- TiPtPd2 (P4/mmm): r2SCAN meta-GGA (remark: doubtful: the average over energy may be far from the value at the Fermi level itself, and can even change the other way) electronic DOS in a window of about ±0.4 eV centered on the Fermi energy 0.629 states/eV per atom
- scheelite-type calcium molybdenum oxide (I4₁/a), point defect Ta_Mo, 1 out of 8: HSE06 hybrid DFT cell spin magnetic moment 1 Bohr magnetons
- HfTiBi (Pnma), (010) surface, 7.6 Å film: r2SCAN meta-GGA average distance from each atom to its closest neighbor 2.828 Å, z_max − z_min of the slab's atomic positions 6.481 Å, closest atom–atom distance 2.751 Å
- Ga₂Mg₂Ca₂Sr (R3̄m): GGA-PBEsol formation enthalpy -0.3 eV per atom
- Zn₂Sc (P6₃/mmc), point defect Mg_Zn (6-fold site), 1 out of 24: SG4 electronic DOS in a window of about ±0.4 eV centered on the Fermi energy 0.859 states/eV per atom
- HgCd₂Se₃ (I4̄m2), point defect As_Se (next to 4 Cd), 1 out of 15: vdW-DF-cx (remark: doubtful: it includes the strain energy of another functional's geometry) substitutional energy 1.9 eV
- Ga₅Cd₃Mg (Fmm2): vdW-DF3-opt2 electronic DOS in a window of about ±0.4 eV centered on the Fermi energy 0.383 states/eV per atom, energy relative to the composition-weighted average of MgCd₈ and MgGa₈ in their I4/mmm forms 27.35 meV per atom
- Al₄ZnNi (I4₁/amd), (110) slab, film 8.2 angstroms in thickness: HSE06 hybrid DFT electronic DOS in a window of about ±0.2 eV centered on the Fermi energy 0.340 states/eV per atom